Computed values

r2SCAN+rVV10//rev-vdW-DF2 run on MoCl2(ads) → MoCl(ads) + Cl(ads) on Mo(110) at an I precoverage of 6.2 nm⁻², A = 1.12 nm² (remark: this method puts whole depositions too far uphill) finished: reaction energy (each species adsorbed separately) = -0.52 eV
ωB97M-V//r2SCAN+rVV10 run on (001)-oriented tetragonal SrTiO3 with a clean TiO2-terminated surface, etch step SF4(g) → F (on 1 Ti) + SF3 (on 1 O and 1 Ti) (SF4 breaking its S-F bond), cell area 1.21 nm² (remark: not checked against measurements) finished: reaction energy (from the separated reactants to the product) = -1.94 eV
ωB97M-V on a saddle from the learned potential OrbMol-v2 run on gas-phase reaction RuO4 + Si(NH2)(OSiH3)3 → RuO3(OSi(OSiH3)3)(NH2), second reactant: a molecular model of an amino group on oxide; surface modeled: silicon oxynitride (remark: not checked against measurements; DFT didn't confirm this saddle) finished: transition-state electronic energy relative to the separated reactants (singlet path, step 1 of 2) = 18.8 kJ/mol
PBEsol ΔSCF on r2SCAN+rVV10 geometries run on adsorbate-free Si(100) with buckled Si-Si dimers in a p(2×2) arrangement, F atom (bonded to Ta, and to Si of the surface) of intact adsorbed TaF5, 0.85 nm⁻² coverage (remark: its lab check passed, but had no case like this; partly dissociated, with a bond stretched by over 18%) finished: core-level F 1s binding energy (from the vacuum level of the adsorbate-free surface, calibrated to one measured line) = 691.17 eV
binary-encounter-Bethe (BEB) theory on Hartree-Fock orbitals with an ωB97M-V threshold run on gaseous MoHCl2, name: dichlorohydridomolybdenum (remark: not checked against measurements; Hartree-Fock's electronic state may differ from DFT's) finished: total electron-impact ionization cross section at 70 eV = 11.0 Å², total electron-impact ionization cross section at 100 eV = 10.6 Å², total electron-impact ionization cross section at 200 eV = 8.37 Å², total electron-impact ionization cross section at 500 eV = 4.88 Å², total electron-impact ionization cross section at 1000 eV = 2.95 Å²
HSE06 on r2SCAN geometries run on amorphous multicomponent oxide with In, Ga and Zn cations in a mole ratio of 5:1:3, O atom (bonded to 3 In and 1 Zn; 3.06 Å from the defect) at interstitial H (charge +1; as a hydroxyl; nearest metals Zn at 2.4 Å, In at 2.7 Å, Ga at 2.8 Å, In at 2.8 Å and Zn at 3.0 Å) (remark: such values missed their lab check; a learned potential made the glass) finished: quadrupole coupling C_Q of ¹⁷O = -2.37 MHz
LDA + Kubo-Greenwood on PBEsol geometries run on HfN (Fm-3m), randomly placed H atoms on N sites, 2.9 per 100 lattice sites, or 6% of the N sites, atoms at rest, averaged over directions (remark: not checked against measurements) finished: residual resistivity = 29.0 μΩ cm, residual resistivity per defect concentration = 10 μΩ cm per % of sites
B2GP-PLYP-D3(BJ)//ωB97X-D3(BJ) run on gaseous TaCpCl4, name: tetrachloro(cyclopentadienyl)tantalum (remark: not checked against measurements) finished: vertical ionization energy = 9.86 eV, adiabatic ionization energy = 9.19 eV, vertical electron affinity = 1.95 eV, adiabatic electron affinity = 2.21 eV, anion vertical detachment energy = 2.38 eV
r2SCAN run on In-Zn-O in the amorphous phase (In:Zn at. ratio 1:1), In atom (neighbours O at 2.04, 2.11, 2.12, 2.27 and 2.40 Å; nearest metal Zn at 3.27 Å; 5.8 Å from the defect) at an O vacancy (charge +1; the missing O was bonded to 1 In and 3 Zn; nearest metals In at 1.8 Å, Zn at 1.9 Å, Zn at 2.2 Å, Zn at 2.6 Å and Zn at 3.3 Å) (remark: not checked against measurements; a learned potential made the glass; it may ionize in a larger cell; this method's Ga and In couplings were 30 to 70% too small in two measured radicals; the isotropic part lacks core polarization; this form is never the stable one in HSE06) finished: isotropic ¹¹⁵In hyperfine coupling = 67.5 MHz, principal ¹¹⁵In hyperfine value (smallest in size) = 66.7 MHz, principal ¹¹⁵In hyperfine value (middle in size) = 66.7 MHz, principal ¹¹⁵In hyperfine value (largest in size) = 69.0 MHz
scalar-relativistic MP2 run on two-atom system of uncharged Si and Co in free space, spin-polarized (unrestricted), lowest state found (remark: less sure, as one determinant describes the pair poorly; unlike r2SCAN's) finished: net number of unpaired spins (1.8 Å apart) = 3, net number of unpaired spins (2 Å apart) = 3
r2SCAN+rVV10 with PBEsol's Born charges and ε∞ run on rutile TiO2 supercell (8 formula units) with 1 Zr substituting for Ti, coherent (001) film at 0% biaxial strain, one C2/m domain, ideal rutile axes chosen so that a ≤ b, 0 K, strain held constant (remark: this method missed its lab check; undoped rutile TiO2 comes out much too soft) finished: mean static permittivity = 189, static permittivity normal to the film = 244, static permittivity along a = 162, static permittivity along b = 162, static permittivity along c = 244
r2SCAN run on beta-Si3N4 (P63/m), Cr on Si's site, neutral, 2 unpaired electrons finished: displacement of Cr from the lattice site = 0.07 Å
B2GP-PLYP-D3(BJ)//ωB97X-D3(BJ) run on gas-phase dissociation YCl2(NHMe) → YCl2 + NHMe (remark: not checked against measurements) finished: bond dissociation energy at 0 K = 3.97 eV
transition-state theory on PBE0-D3(BJ) run on gas-phase reaction SnH3F → SnH2 + HF (remark: not checked against measurements) finished: log10 of the high-pressure rate constant in s⁻¹ (200 °C) = -8.7, log10 of the high-pressure rate constant in s⁻¹ (300 °C) = -4.7, log10 of the high-pressure rate constant in s⁻¹ (400 °C) = -1.9
ωB97X-D3(BJ) run on the reactant complex of the gas-phase abstraction Ti(N(CH3)2)4 + H → Ti(CH3NCH2)(N(CH3)2)3 + H2, doublet finished: entropy at 298 K and 1 bar relative to the separated reactants = -113.2 J/(mol K), Ti-H distance (additional bond between the two reactants) = 1.81 Å, Ti-H Mayer bond order (additional bond between the two reactants) = 0.58, N-H distance (additional bond between the two reactants) = 1.74 Å, N-H Mayer bond order (additional bond between the two reactants) = 0.23, total Hirshfeld charge on the first reactant's atoms = 0.05 e
HSE06 on r2SCAN geometries run on amorphous multicomponent oxide with In, Ga and Zn cations in a mole ratio of 1:3:6, Ga atom (bonded to 4 O; 3.12 Å from the defect) at an O vacancy holding one H (charge +1; as H on metal; the missing O was bonded to 2 Ga and 1 Zn; nearest metals Ga at 1.8 Å, Zn at 2.3 Å, Ga at 2.3 Å, Zn at 3.1 Å and Ga at 3.1 Å) (remark: such values missed their lab check; a learned potential made the glass) finished: quadrupole coupling C_Q of ⁷¹Ga = -14.1 MHz
RPBE//rev-vdW-DF2 run on the reaction CH2C(CH)CH* → CH2CCH* + CH* on Ru/Si-terminated CsCl-type RuSi(110) finished: activation barrier from the adsorbed reactant = 1.05 eV
PBE0-D3(BJ) run on the gas-phase reaction TaI5 + NH3 → TaI4(NH2) + HI (remark: not checked against measurements) finished: reaction enthalpy at 298 K = 20.4 kJ/mol, reaction entropy at 298 K and 1 bar = 7 J/(mol K)
DD-PBE0 on HSE06 geometries run on sinoite (Si2N2O), hydrogen in an interstitial position adjacent to a vacancy on the silicon sublattice, charge -2, spin 1/2, about C1 symmetry, nucleus: Si with 1 O at 1.62 Å and 3 N at 1.69 to 1.75 Å, 1.69 Å from the atom with the most spin (remark: the isotropic part lacks core polarization) finished: isotropic ²⁹Si hyperfine coupling a = 37.0 MHz, axial ²⁹Si hyperfine coupling b (A∥ = a + 2b) = -2.02 MHz
r2SCAN+rVV10 run on WCl5/(2×2)-O/Ir(111) with a quarter monolayer of fcc-site O, 0.98 intact molecules per nm² (remark: a bond of the surface opens) finished: net Bader charge on the adsorbate = 0.20 e, work function change on adsorption = 0.17 eV, magnitude of the adsorbate's Hirshfeld spin moment = 0.33 μB
rev-vdW-DF2 run on surface reaction CF3C(O)CC(O)O_ads → CF2C(O)CC(O)O_ads + F_ads on single-crystal Cu(111) (remark: this method missed its lab check) finished: activation barrier from the adsorbed reactant = 0.84 eV
r2SCAN + one-dimensional multiphonon theory with HSE06 coupling run on monoclinic HfO2 (P21/c), interstitial Cu, net spin 1 μB at charge +2 and 0 μB at charge +1 (remark: one vibration describes it poorly; other routes probably dominate; depends on where the coupling is taken; such values missed their lab check badly, and real capture can be far faster) finished: direct multiphonon capture cross-section at 300 K (electron capture at charge +2) = 7.6e-21 cm²
HSE06 run on zinc blende InP (F-43m), yttrium substitutional on indium, electrically neutral finished: on-site force constant of Y (in any direction) = 9.9 eV/Å²
LAK on r2SCAN geometries run on amorphous In-Ga-Zn oxide (In:Ga:Zn = 3:2:1), O atom (bonded to 2 In, 1 Ga and 1 Zn; 3.76 Å from the defect) at an O vacancy holding one H (charge +1; as H on metal; the missing O was bonded to 3 In and 1 Ga; nearest metals In at 1.9 Å, In at 2.2 Å, In at 2.6 Å, Ga at 2.7 Å and In at 3.8 Å) (remark: such values missed their lab check; a learned potential made the glass) finished: quadrupole coupling C_Q of ¹⁷O = -2.48 MHz